first transition state for Si-N bond cleavage in the silicon nitride cluster model Si(OH)$_{3}$-NHSiH$_{3}$ by H$_{2}$SO$_{4}$ in water, 3 further explicit waters, etchant at 1 mol/L, its parts already together, associative path; at this point: Si-O forms; B3LYP-D4/C-PCM; internuclear distance of the scissile Si–N bond to the leaving group: 1.879 angstrom; magnitude of the imaginary vibrational frequency: 139 1/cm; incipient Si–O bond length: 2.314 angstrom; angle between the forming bond and the leaving-group bond: 177 °
the third transition state in the aqueous cleavage of the Si-N bond of Si(OPO(OH)2)(OH)2-NHSiH3 (a cluster model of nitride in phosphoric acid) by F⁻, 3 further explicit waters, etchant at 1 mol/L, associative path; at this point: Si-N breaks; B3LYP-D4/C-PCM; internuclear distance of the scissile Si–N bond to the leaving group: 2.701 angstrom; magnitude of the imaginary vibrational frequency: 46 1/cm